Simulation summary

crystal & case & method & remark & result \\
\hline
non-crystalline In–Ga–Zn oxide with [In]:[Ga]:[Zn] = 2:3:1 & O vacancy holding one H (charge 0; as H on metal; the missing O was bonded to 2 In, 1 Ga and 1 Zn; nearest metals In at 2.0 Å, Zn at 2.2 Å, Ga at 2.4 Å, In at 2.9 Å and Ga at 3.5 Å) & LAK on r2SCAN geometries & not checked against measurements; a learned potential made the glass; it may ionize in a larger cell; this form is never the stable one in HSE06 & standard deviation of the whole ESR pattern from In, Ga and H hyperfine splittings 95.2 mT; standard deviation of the whole ESR pattern from In, Ga and H hyperfine splittings (without the nucleus that adds most) 65.3 mT; participation ratio of the spin (as a share of a cell of about 170 atoms) 0.039 \\
amorphous Ga-Zn oxide (Ga:Zn = 2:1) & O vacancy holding one H (charge 0; as H on metal; the missing O was bonded to 2 Ga and 1 Zn; nearest metals Ga at 1.6 Å, Zn at 1.8 Å, Ga at 3.0 Å, Zn at 3.3 Å and Ga at 3.4 Å) & r²SCAN & not checked against measurements; a learned potential made the glass; this form is never the stable one in HSE06 & standard deviation of the whole ESR pattern from In, Ga and H hyperfine splittings 65.3 mT; standard deviation of the whole ESR pattern from In, Ga and H hyperfine splittings (without the nucleus that adds most) 33.0 mT; participation ratio of the spin (as a share of a cell of about 170 atoms) 0.045 \\
amorphous form of InGaZnO₄ & O vacancy with one H 2.7 Å away (charge 0; as H on metal; the missing O was bonded to 1 In, 1 Ga and 1 Zn; the metals nearest to the vacant site are In at 2.0 Å, Zn at 2.1 Å, Zn at 2.3 Å, Zn at 3.1 Å and In at 3.2 Å) & r²SCAN & not checked against measurements; a learned potential made the glass; the structure isn't a minimum in HSE06; it may ionize in a larger cell; this form is never the stable one in HSE06 & standard deviation of the whole ESR pattern from In, Ga and H hyperfine splittings 476.9 mT; standard deviation of the whole ESR pattern from In, Ga and H hyperfine splittings (without the nucleus that adds most) 41.8 mT; participation ratio of the spin (as a share of a cell of about 170 atoms) 0.049 \\
non-crystalline In–Ga–Zn oxide with [In]:[Ga]:[Zn] = 1:3:6 & O vacancy with one H 2.3 Å away (charge 0; as H on metal; the missing O was bonded to 1 Ga and 2 Zn; the metals nearest to the vacant site are Ga at 1.7 Å, Zn at 1.8 Å, Zn at 2.2 Å, Zn at 2.6 Å and Ga at 3.2 Å) & r²SCAN & not checked against measurements; a learned potential made the glass; this form is never the stable one in HSE06 & standard deviation of the whole ESR pattern from In, Ga and H hyperfine splittings 92.2 mT; standard deviation of the whole ESR pattern from In, Ga and H hyperfine splittings (without the nucleus that adds most) 12.2 mT; participation ratio of the spin (as a share of a cell of about 150 atoms) 0.043 \\